Computed values

* Pb4S3O (Pm, no. 6): DFT (PBE) (remark: doubtful: it includes the strain energy of another functional's geometry) PbO–PbS mixing energy (Pbcm endmembers as reference) 90.91 meV atom⁻¹
* Pb4SO3 (Pm): rVV10 (remark: doubtful: the cell and its end members may not have kept one structure) PbO–PbS mixing energy (Pbcm endmembers as reference) 152.5 meV atom⁻¹